Task: estimate the HSE06 ΔSCF on r2SCAN geometries result for an In atom (with a share of the trapped electrons; neighbours O at 2.11 and 2.21 Å; nearest metal Zn at 2.66 Å; 2.28 Å from the defect) at an O vacancy holding one H (charge -1; as H on metal; the missing O was bonded to 2 In and 1 Zn; nearest metals Zn at 1.8 Å, In at 2.3 Å, In at 2.3 Å, Ga at 3.2 Å and Ga at 3.7 Å) in reduced-density amorphous InGaZnO$_4$ (ρ = 4.75 g cm⁻³) (remark: not checked against measurements; a learned potential made the glass; metals trap two of the electrons, and in HSE06 such forms are almost never as stable as charge +1; without the cell's charged background, about 0.2 eV higher per unit of positive charge).
Answer: In 3d XPS binding energy shift vs. the mean over In atoms in the defect-free film -0.10 eV